First-principles data

PBEsol gives Zr6CdAg in #200 a bulk modulus of 108 GPa.
r2SCAN predicts that Ba2SSe in #166 has a bulk modulus of 41 GPa.
r2SCAN gives Ba2IrCu in #160 (-0.75% equibiaxial strain in (0001)) (remark: without LO-TO splitting) a top optical phonon of 193 cm-1.
rSCAN gives BeCd2ZnTe4 in #160 a calculated band gap of 1.4 eV.